Simulation summary

Within PET-OMAD-S (machine-learned potential), the point defect Si_Ga (next to 8 Ga and 4 Hf) in Mg2HfGa5 (space group C2/m) (1 in every 20 substituted) is found to have a substitution energy of 0.15 eV.
Within HSE12s, ScPt2Zn3 (space group P6/mmm) is found to have a near-Fermi-level density of states (DOS, window half-width ≈ 0.4 eV) of 0.418 states/eV per atom.
UO3(100) (space group P212121) (film 10.4 angstroms in thickness) was studied in PBEsol, where its E_vac − E_CBM equals 5.32 eV.
Within vdW-DF3-opt1, a (001)-oriented surface of michenerite (PdBiTe) (film 10.0 angstroms in thickness) is found to have a near-Fermi-level density of states (DOS, window half-width ≈ 0.2 eV) of 0.454 states/eV per atom.
The (11-20) surface of CaPtP (space group P63/mmc) (4.0 Å film) was studied in r2SCAN+SOC, where its work function Φ equals 3.98 eV.
A (10-10) film of YRhZn (≈12-Å-thick layer with the outermost Rh substituted by Co, indices in the ordered crystal's lattice basis) was studied in optB88-vdW, where its near-Fermi-level density of states (DOS, window half-width ≈ 0.2 eV) equals 0.485 states/eV per atom.
Within r2SCAN, a neutral Si vacancy (next to 1 Ge, 4 Si, 3 Ta and 2 Ti) in Ti2Ta2Ge3Si5 (space group C2) (24-atom cell) is found to have a near-Fermi-level density of states (DOS, window half-width ≈ 0.4 eV) of 0.384 states/eV per atom.
Within HSE06, Hf6C5 (space group R-3m) is found to have a near-Fermi-level density of states (DOS, window half-width ≈ 0.4 eV) of 0.347 states/eV per atom.
Within optPBE-vdW, the point defect Ni_Ag (next to 6 Al and 3 Y) in YAgAl (space group P31m) (1 in every 9 substituted) is found to have a near-Fermi-level density of states (DOS, window half-width ≈ 0.4 eV) of 0.627 states/eV per atom.
Within HSE06, Cd2Zn3S2Se3(11-20) (space group R3m) (film 8.0 angstroms in thickness) is found to have an ionization potential (IP) of 6.41 eV.
A neutral Ti vacancy in TiNi2Al (space group P63/mmc) (32-atom cell, from the pure elements) was studied in PBEsol, where its ΔEf equals 4.08 eV.
Within PET-OMAD-S+D3(BJ) (machine-learned potential), Ga2TeSe (space group C2/m) is found to have a V/N of 25.6 A^3/atom.